Formula, Space group, Method, Remark, Result
tetragonal SrRh2Cu4, "I4/mmm, no. 139", DFT (r2SCAN), -, imaginary dielectric function ε_2 (interband only) at 3 eV 12; imaginary dielectric function ε_2 (interband only) at 5 eV 5.4
orthorhombic BaAu2SnSe4, "Ama2, no. 40", r2SCAN+rVV10, -, theoretical band gap 0.34 eV
Ba2Pd2Sn, Immm, DFT (r2SCAN), -, imaginary dielectric function ε_2 (interband only) at 3 eV 7.9; imaginary dielectric function ε_2 (interband only) at 5 eV 5.8
tetragonal Zr2RhAu3, "P4mm, no. 99", DFT (r2SCAN), "metallic, and in good metals electrons carry most of the heat", Pugh's ductility index (B/G) 4.75; speed of longitudinal sound waves 4.02 km s⁻¹; speed of sound (transverse waves) 1.63 km s⁻¹; average speed of sound 1.85 km s⁻¹; T_Debye 209 K; theoretical minimum κ_L 0.59 W/m-K